First-principles data

Calculations on the F(O)–S(O) center in monoclinic hafnium dioxide (P21/c, monoclinic) (charge 0, spin 1/2, on the O site with 3 Hf at a mean 2.08 Å and the O site with 3 Hf at a mean 2.08 Å, about C1 symmetry, nucleus: O with 4 Hf at 2.12 to 2.28 Å, 2.14 Å from the atom with the most spin) with r²SCAN on HSE06 geometries (remark: this charge is never the stable one; in a test radical the isotropic part was over 25% off the all-electron value) yield an isotropic ¹⁷O hyperfine coupling a of -4.91 MHz and an axial ¹⁷O hyperfine coupling b (A∥ = a + 2b) of -6.64 MHz.
Calculations on the Al(Zr)–La(Hf) center in HfZrO4 (HZO) (Pc, monoclinic) (polar orthorhombic phase, Hf and Zr in alternate (001) planes, charge -1, spin 1/2, about C1 symmetry, nucleus: O with 1 Al at 1.88 Å, 1 Hf at 2.11 Å, 1 O at 2.11 Å and 1 La at 2.49 Å, with the most spin) with DFT-HSE06 (remark: this charge is never the stable one) yield an isotropic ¹⁷O hyperfine coupling a of -59.4 MHz, an axial ¹⁷O hyperfine coupling b (A∥ = a + 2b) of -79.2 MHz, a quadrupole coupling eQVzz/h of ¹⁷O of -7.69 MHz, a field-gradient asymmetry η of 0.61, a net spin on the atom (in its Voronoi cell) of 0.491 electrons and a net s spin on the atom (in its PAW sphere) of 0.011 electrons.
With DD-PBE0 on HSE06 geometries, we obtain for the Hf(Zr)–O(i) center in monoclinic zirconium oxide (P21/c, monoclinic) (charge +1, spin 1/2, about C1 symmetry, nucleus: O with 3 Zr at 2.07 to 2.15 Å and 1 O at 2.23 Å, 2.23 Å from the atom with the most spin) (remark: this charge is never the stable one) an isotropic ¹⁷O hyperfine coupling a of -28.1 MHz, an axial ¹⁷O hyperfine coupling b (A∥ = a + 2b) of -30.5 MHz, a quadrupole coupling eQVzz/h of ¹⁷O of -1.98 MHz and a net spin on the atom (in its Voronoi cell) of 0.181 electrons.
With DFT-HSE06, we obtain for Pt(Al) in alpha-aluminium oxide (R-3c, rhombohedral) (charge -1, spin 1, about C3 symmetry, nucleus: O with 3 Al at 1.79 to 1.92 Å and 1 Pt at 2.09 Å, 2.09 Å from the atom with the most spin, mean of 3 alike) an isotropic ¹⁷O hyperfine coupling a of -33.2 MHz, an axial ¹⁷O hyperfine coupling b (A∥ = a + 2b) of -8.61 MHz, a quadrupole coupling eQVzz/h of ¹⁷O of 2.41 MHz, a field-gradient asymmetry η of 0.63, a net spin on the atom (in its Voronoi cell) of 0.096 electrons and a net s spin on the atom (in its PAW sphere) of 0.008 electrons.